First-principles data

Task: estimate the HSE06 result for a zinc–silicon defect pair (Zn_Al–Si_Al) in wurtzite AlN (space group P6_3mc) (charge +1, spin 1/2, about C1 symmetry, nucleus: Al with 4 N at 1.87 to 1.90 Å, 1.9 Å from the atom with the most spin) (remark: the isotropic part lacks core polarization).
Answer: a_iso(²⁷Al) -23.6 MHz and ²⁷Al anisotropic hyperfine constant b (A∥ = a + 2b) 0.99 MHz